Calculated properties

tetragonal CsAlTe₂ in I4/mcm, #140
functional: DFT (r2SCAN)
energy of formation: -1.0 eV per atom

tetragonal PdZnF₄ in I-4, #82
functional: PET-OMat-S (machine-learned potential)
bulk modulus: 13 GPa

tetragonal SrCa₂LaRu in P4/mmm, #123
functional: DFT-PBEsol
volume: 35 Å³ per atom

Cd2Zn3Se3Te2 in R3m
functional: PET-OMat-S (machine-learned potential)
energy of formation: -0.6 eV per atom

orthorhombic ordered Ta₀.₅Nb₀.₅N in Fmmm, #69
functional: hybrid DFT (HSE06)
density of states within about 0.4 eV of the Fermi level: 0.423 states/eV per atom

orthorhombic HfSiC₂ in Pmc2₁, #26
functional: DFT-PBEsol
remark: doubtful: the gap is so narrow that the bands may be crossed or inverted
theoretical smallest direct gap: 0.514 eV

tetragonal Rh₄Cu in I4/m, #87
functional: LAK
density of states within about 0.4 eV of the Fermi level: 1.207 states/eV per atom

monoclinic Na₂CaHfTe₄ in P2/m, #10, -0.8% equibiaxial strain in (001)
functional: HISS+SOC
theoretical smallest direct gap: 0.860 eV
energy relative to the unstrained cell: 0.892 meV/atom
mean in-plane stress, positive in tension: -0.587 GPa